Computed values

r2SCAN+U predicts that La7Ni8ScO16(O2)8 (P1) has a formation energy from the elements of -1.87 eV/atom.

the study of a defect in HSE06 (with r2SCAN's lattice and size correction) gives S substituting for As in ZnAlAsTe (Pmn2_1) an EC − ED for S (HSE06) of 0.45 eV, a defect acceptor ionization energy EA − EV calculated with HSE06 of 1.62 eV and a deepest defect level from the nearest band edge (HSE06) of 0.45 eV.

r2SCAN+U predicts that Mg8V15O29(BO3) (P1) has a volumetric mass density of 4.11 g/cm³ and a formation energy with respect to competing phases of 37 meV per atom.

r2SCAN+rVV10 gives AlSb3 (P6_3mc) a G of 13 GPa and an E-modulus of 30 GPa.

DFT-HSE06 predicts that Sr2SF2 (P-3m1) has a calculated VBM–CBM gap of 4.28 eV.

optB88-vdW predicts that Mg2CuSi (P63/mmc) has a total magnetic moment per atom of 0.00 μB/atom.

r2SCAN+rVV10 predicts that WMo2Te6 (Cmcm) has a total magnetic moment per atom of 0.00 μB/atom.

DFT-HSE06 gives Ca2HfTiO6 (R-3) a calculated minimum direct energy gap of 5.32 eV and a calculated SOC-corrected band gap of 5.31 eV.

DFT-r2SCAN gives a (101)-oriented surface of Sc2Pt (Pnma) a vacuum work function of 3.50 eV.

G0W0 from r2SCAN gives Li2HgCl4 (Fd-3m) a one-shot GW band gap of 5.03 eV.

DFT-r2SCAN predicts that MgCd4O5 (I4/m) has a total magnetic moment per atom of 0.00 μB/atom.

DFT-r2SCAN predicts that a (10-14)-oriented surface of Ta2ReN (R-3m) has a surface energy γ of 1.97 J/m2.

DFT-HSE06 gives Al3SbTe3 (Pc) a calculated minimum direct energy gap of 1.80 eV and a calculated SOC-corrected band gap of 1.64 eV.

DFT-HSE06 predicts that Bi6RhThO8(NO3)8 (Cm) has a calculated minimum direct energy gap of 3.38 eV.

DFT-r2SCAN gives a (001)-oriented surface of GaZr2AsSeS (P-4m2) (remark: on (001), nearest to Se and Zr) a dissociative adsorption barrier of gas-phase H2 (r2SCAN) of 1.93 eV, a TS energy for H2 bond scission calculated with the r2SCAN meta-GGA of 1.93 eV and a r2SCAN dissociative adsorption energy of H2 (adjacent fragments) of 1.67 eV.

DFT-r2SCAN gives a (101)-oriented surface of PtCu (P4/mmm) (slab: large) a H adsorption energy (r2SCAN) of -0.59 eV, a S adsorption energy (r2SCAN) of -1.58 eV and a r2SCAN adsorption energy of H relative to that of S of 0.99 eV.